* CoNpGe2 (Cmcm): r2SCAN meta-GGA formation energy per atom -0.50 eV atom⁻¹
* Re2WB (Pnma), no spin: r2SCAN meta-GGA formation energy per atom -0.24 eV atom⁻¹
* ZnAu3 (I4/mcm): r2SCAN meta-GGA formation energy per atom -0.13 eV atom⁻¹
* Ca5As2Te (I4/mcm): GGA-PBE formation energy per atom -1.12 eV atom⁻¹
* W2O3 (R-3c), no spin: GGA-PBE formation energy per atom -1.49 eV atom⁻¹
* Co9P (C2/m): r2SCAN meta-GGA formation energy per atom -0.05 eV atom⁻¹
* VFeO4 (I41md): r2SCAN+rVV10 formation energy per atom -2.13 eV atom⁻¹ [experimental value: VFeO4 (P-1): formation enthalpy = -2.0072 eV/atom (298 K)]
* BiCaO2Br (P21/m): HSEsol formation energy per atom -2.03 eV atom⁻¹